Calculated properties

Formula	Symmetry	Method	Theoretical E_gap [eV]
Hf3ZrN4	P4/mmm	LDA	0.00